Calculated properties

## a-InGaO (In:Ga = 1:5), O atom (neighbours Ga at 1.80 Å (which has 4 O), Ga at 1.82 Å (3 O); 2.64 Å from the defect) at an O vacancy (charge 0; the missing O was bonded to 1 In and 2 Ga; nearest metals Ga at 1.3 Å, Ga at 1.8 Å, In at 2.4 Å, Ga at 3.3 Å and Ga at 3.6 Å), smeared by 1 eV, energy axis anchored to the peak position measured for ZnO
r2SCAN with half a core hole results
remark: such values missed their lab check; a learned potential made the glass
peak energy of the O K-edge absorption (5th of 5 peaks): 544.3 eV

## amorphous In-Ga-Zn-O (In:Ga:Zn = 1:4:1), O atom (neighbours Ga at 1.87 Å (which has 4 O), Ga at 1.91 Å (6 O), In at 2.02 Å (4 O)), non-defective cell, melt-quench realization 6, spectrum broadened by 1 eV, photon energies calibrated using the experimental ZnO peak
r2SCAN with a full core hole results
remark: such values missed their lab check; a learned potential made the glass
peak energy of the O K-edge absorption (5th of 5 peaks): 543.7 eV